crystal  space group  functional  nearest-neighbour bond length d(Cu–O) [Å]  nearest-neighbour bond length d(Ni–O) [Å]
hexagonal CuNiO2  P63/mmc  r2SCAN+U  1.82  1.97